DFT results

| Compound | Symmetry | Case | Functional | Computed bandgap [eV] |
|---|---|---|---|---|
| orthorhombic ordered Ba0.5Ca0.5O | Pnma, #62 | (010)-oriented surface, 5.5 Å thick film | HSEsol | 2.47 |
| orthorhombic SnAuCa4N2 | Amm2, #38 | (010)-oriented surface, 5.2 Å thick film | HSEsol | 0.00 |
| triclinic Al2CuZn2Te6 | P1, #1 | - | GGA-PBEsol | 0.00 |
| orthorhombic In5PAs2Sb2 | Imm2, #44 | (100)-oriented surface, 4.4 Å thick film | HISS+SOC | 2.19 |
| orthorhombic PdBaSb2 | Cmcm, #63 | - | HSE | 0.00 |
| monoclinic Sn2SrRbCsS4 | Cm, #8 | - | HSE | 1.36 |
| tetragonal Mo4W4Ta | I4/mmm, #139 | (100)-oriented surface, 14.2 Å thick film | r2SCAN+SOC | 0.00 |
| BaLa3 | - | (11-20) film, about 11 Å thick, with Ca for the outermost Ba | HSE | 0.00 |
| tetragonal Cd2OS | I-42d, #122 | (110)-oriented surface, 5.8 Å thick film | r²SCAN | 1.58 |
| orthorhombic Sr2BaNa3AsSb2 | Amm2, #38 | - | DD-r2SCANH | 1.86 |
| tetragonal ordered Hg0.75Zn0.25Se | I-42m, #121 | - | HSE12s | 0.52 |
| PbPtHf | - | slab cut parallel to the (110) plane, ≈11 Å thick, Pb → Sn substitution at the outermost Pb sites | HSE | 0.00 |